Computed values

| crystal | space group | method | average nearest-neighbor distance around Hf (CN = 5) [Å] |
|---|---|---|---|
| HfZr3Sb2 | P1 | DFT-r2SCAN | 2.954 |